SiH₂I₂* dissociation to SiH₂I* + I* on the Ru/Si termination of CsCl-type RuSi(110), O-precovered at 12.3 nm⁻², 0.97 nm² cell; optB88-vdW//rev-vdW-DF2 (remark: the same calculation in rev-vdW-DF2 missed its lab check on clean surfaces' barriers; the layer has a lower arrangement that the search missed; the surface itself rearranges; counts from the reactant's rearranged layer; the search may have missed a lower arrangement of the layer; may include a further rebuilding of the surface; it binds differently on the clean surface; the clean surface's value is doubtful); energy of the transition state less that on the clean surface, both relative to the gas 2.34 eV
α-gallium(III) nitride, Be–F complex (Be_Ga–Fᵢ), charge -1, spin 1/2, about Cs symmetry, nucleus: N with 4 Ga at 1.92 to 1.97 Å, 2.64 Å from the atom with the most spin; hybrid DFT (HSE06); isotropic ¹⁴N hyperfine coupling a 17.4 MHz; axial ¹⁴N hyperfine coupling b (A∥ = a + 2b) 4.07 MHz; quadrupole coupling eQVzz/h of ¹⁴N -0.44 MHz; field-gradient asymmetry η 0.51; net spin on the atom (in its Voronoi cell) 0.074 electrons; net s spin on the atom (in its PAW sphere) 0.007 electrons
an extra Y atom in amorphous SiBCN with 8% H, charge +1, Fermi level at mid-gap, mean over cells' lowest sites; r2SCAN+rVV10 on r2SCAN geometries (remark: not checked against measurements; the glass is a bond-switching model; the guest binds to a flaw of the glass in some cells; the glass settled further in some cells); solution energy (against bulk Y) -3.79 eV; solution energy (against a free Y atom) -8.12 eV
SiH₃I* → SiH₃* + I* on Co/Si-terminated CoSi₂(110); r2SCAN+rVV10//rev-vdW-DF2 (remark: the same calculation in rev-vdW-DF2 missed its lab check; it probably has a faster way to split); activation barrier from the adsorbed reactant 0.10 eV; energy of the transition state relative to the gas-phase reactant -1.62 eV